First-principles data

1. Ag1 Sb1 Se2 Sn2 Te2 (Cmmm, orthorhombic): r2SCAN+rVV10 B_0 53 GPa
2. Sc1 Ti2 (P6/mmm, hexagonal): r²SCAN B_0 79 GPa
3. F6 Mg1 Si1 (R-3, rhombohedral): r²SCAN B_0 32 GPa
4. Mg1 Nb6 O16 (P1, triclinic): PBEsol B_0 171 GPa
5. LiCaPO4 (P31c): PBEsol B_0 66 GPa
6. N8 Sn3 Ta1 Zn4 (Cm, monoclinic): r²SCAN B_0 144 GPa
7. Ir1 O4 Ta1 (P-42_1m, tetragonal): r²SCAN B_0 271 GPa
8. Cd2 Cu1 S4 Sb2 Se2 Tl1 (I-42m, tetragonal): r²SCAN B_0 27 GPa
9. Ga1 Si1 V6 (Pm-3, cubic): r²SCAN B_0 193 GPa
10. Co1 Mn3 Sc1 Ta1 (P2_13, cubic): r²SCAN B_0 127 GPa
11. Zr2Nb4In (Cmmm): r2SCAN+rVV10 B_0 130 GPa
12. Ag2 Ge1 Se1 Te2 (Cmc2_1, orthorhombic): r2SCAN+rVV10 B_0 48 GPa
13. Ga1 In1 N2 (I-42d, tetragonal): r2SCAN+rVV10 B_0 170 GPa
14. Ca1 Cu2 K1 Sb2 (P-3m1, trigonal): r2SCAN+rVV10 B_0 44 GPa
15. Ge2 Mg3 (R-3c, rhombohedral): r²SCAN B_0 59 GPa
16. Bi2 Mo3 Te3 (C2/m, monoclinic): r2SCAN+rVV10 B_0 33 GPa
17. As1 Ba1 Na1 Te3 (P-3, trigonal): r2SCAN+D3 B_0 23 GPa
18. Al1 Mg1 N8 Ti6 (Fm-3m, cubic): PBEsol B_0 279 GPa
19. Cu2 Li5 Si2 (P-3m1, trigonal): r²SCAN B_0 48 GPa
20. Al1 Be1 In1 S4 (I-4, tetragonal): r2SCAN+rVV10 B_0 56 GPa
21. Ba1 Ga1 Zn1 (P-6m2, hexagonal): r²SCAN B_0 37 GPa
22. Os1 Re8 Ru1 (Pm, monoclinic): r²SCAN B_0 387 GPa
23. Ge2 I2 Te1 (R-3m, rhombohedral): r2SCAN+D4 B_0 22 GPa
24. Li1 Se2 Zr1 (P6_3/mmc, hexagonal): r²SCAN B_0 58 GPa
25. Co6 Ge1 Mn2 Sb4 Zr3 (R3m, rhombohedral): r²SCAN B_0 141 GPa
26. CdZnInSbTe2 (Cc): r2SCAN+rVV10 B_0 45 GPa
27. Hf3 O8 Sn1 (Immm, orthorhombic): r²SCAN B_0 222 GPa
28. N2 Sc1 Ti1 (R-3m, rhombohedral): r2SCAN+rVV10 B_0 258 GPa
29. AuBr (P42/ncm): r²SCAN B_0 11 GPa
30. Al6 Ca5 O14 (Cmc2_1, orthorhombic): r²SCAN B_0 112 GPa
31. Ag1 Hg2 In1 S4 (I-42m, tetragonal): r²SCAN B_0 59 GPa
32. Bi3 K3 O18 Ti4 V2 (P2, monoclinic): r²SCAN B_0 65 GPa